{"compound": "Dy2MnPtO6", "space_group": "P21/c", "method": "r2SCAN+U", "free path beyond which half of the heat is carried at 300 K by the Boltzmann equation in r2SCAN+U [nm]": 24.4, "share of the heat-carrying phonons' scattering that is by four-phonon collisions at 300 K by the Boltzmann equation in r2SCAN+U [%]": 21.0}
{"compound": "CrHf2O6", "space_group": "P-1", "method": "r2SCAN+U", "free path beyond which half of the heat is carried at 300 K by the Boltzmann equation in r2SCAN+U [nm]": 40.6, "share of the heat-carrying phonons' scattering that is by four-phonon collisions at 300 K by the Boltzmann equation in r2SCAN+U [%]": 2.4}
{"compound": "Cu6MoO8", "space_group": "R-3", "method": "r2SCAN+U", "free path beyond which half of the heat is carried at 300 K by the Boltzmann equation in r2SCAN+U [nm]": 140.7, "share of the heat-carrying phonons' scattering that is by four-phonon collisions at 300 K by the Boltzmann equation in r2SCAN+U [%]": 4.1, "rise in the lattice thermal conductivity in r2SCAN+U at 300 K with one isotope of each element [%]": 1.72}
{"compound": "Mg6MnO8", "space_group": "Fm-3m", "method": "r2SCAN+U", "free path beyond which half of the heat is carried at 300 K by the Boltzmann equation in r2SCAN+U [nm]": 43.7, "share of the heat-carrying phonons' scattering that is by four-phonon collisions at 300 K by the Boltzmann equation in r2SCAN+U [%]": 3.7}
{"compound": "CaV2O5", "space_group": "Pmmn", "method": "r2SCAN+U", "free path beyond which half of the heat is carried at 300 K by the Boltzmann equation in r2SCAN+U [nm]": 13.7, "share of the heat-carrying phonons' scattering that is by four-phonon collisions at 300 K by the Boltzmann equation in r2SCAN+U [%]": 7.5}
{"compound": "Cu5SnO4(BO3)2", "space_group": "P21/c", "method": "r2SCAN+U", "free path beyond which half of the heat is carried at 300 K by the Boltzmann equation in r2SCAN+U [nm]": 39.5, "share of the heat-carrying phonons' scattering that is by four-phonon collisions at 300 K by the Boltzmann equation in r2SCAN+U [%]": 12.7}
{"compound": "ZnCoFe4O8", "space_group": "F-43m", "method": "r2SCAN+U", "free path beyond which half of the heat is carried at 300 K by the Boltzmann equation in r2SCAN+U [nm]": 185.3, "share of the heat-carrying phonons' scattering that is by four-phonon collisions at 300 K by the Boltzmann equation in r2SCAN+U [%]": 4.8}
{"compound": "chromium orthoniobate", "space_group": "C2/m", "method": "r2SCAN+U", "free path beyond which half of the heat is carried at 300 K by the Boltzmann equation in r2SCAN+U [nm]": 86.6, "share of the heat-carrying phonons' scattering that is by four-phonon collisions at 300 K by the Boltzmann equation in r2SCAN+U [%]": 3.4}
{"compound": "ilmenite-type MnSnO3", "space_group": "R-3", "method": "r2SCAN+U", "free path beyond which half of the heat is carried at 300 K by the Boltzmann equation in r2SCAN+U [nm]": 59.2, "share of the heat-carrying phonons' scattering that is by four-phonon collisions at 300 K by the Boltzmann equation in r2SCAN+U [%]": 7.0}
{"compound": "Mg2Ti3O8", "space_group": "P63mc", "method": "r2SCAN+U", "free path beyond which half of the heat is carried at 300 K by the Boltzmann equation in r2SCAN+U [nm]": 14.5, "mean lattice thermal conductivity with one isotope of each element at 300 K by the Boltzmann equation in r2SCAN+U [W/(m K)]": 5.04, "share of the heat-carrying phonons' scattering that is by four-phonon collisions at 300 K by the Boltzmann equation in r2SCAN+U [%]": 10.2, "rise in the lattice thermal conductivity in r2SCAN+U at 300 K with one isotope of each element [%]": 0.77}
{"compound": "Cu2Mg(PO4)2", "space_group": "P1", "method": "r2SCAN+U", "free path beyond which half of the heat is carried at 300 K by the Boltzmann equation in r2SCAN+U [nm]": 50.0, "share of the heat-carrying phonons' scattering that is by four-phonon collisions at 300 K by the Boltzmann equation in r2SCAN+U [%]": 9.0}
{"compound": "iron(III) titanate", "space_group": "Cmcm", "method": "r2SCAN+U", "free path beyond which half of the heat is carried at 300 K by the Boltzmann equation in r2SCAN+U [nm]": 87.9, "share of the heat-carrying phonons' scattering that is by four-phonon collisions at 300 K by the Boltzmann equation in r2SCAN+U [%]": 8.1}